At the r²SCAN+rVV10 level, CH3F on the bare TiN(100) surface (molecular adsorbate, areal density 0.86 nm⁻²) (remark: the program warned about an electronic state) shows a shortest F-Ti bond length between adsorbate and surface of 2.33 Å, a largest Δd(C-F) on adsorption of 0.025 Å and a largest Δd(C-H) on adsorption of -0.003 Å. According to rev-vdW-DF2, F2 on the bare titanium (0001) surface (coverage 0.84 per nm², reacted: split into 2 × F (on Ti), 1 F-F bond opened) (remark: the program warned about an electronic state) has a shortest F-Ti bond length between adsorbate and surface of 2.07 Å. According to optB88-vdW, SF4 on clean C54-TiSi2(001) (coverage 0.64 per nm², reacted: split into S (on Si and Ti), 3 × F (on Ti) and F (on Si and Ti), 4 S-F bonds opened) (remark: the thin slab distorts; the surface is metastable, as it has a lower form) has a shortest F-Ti bond length between adsorbate and surface of 1.81 Å.